{"compound": "Mg3PdAu5Zn3", "space_group": "Imm2", "method": "DFT (r2SCAN)", "remark": "doubtful: the cell and its end members may not have kept one structure", "MgPd2Zn–MgAu2Zn mixing energy (I4/mmm endmembers as reference) [meV per atom]": 0.054}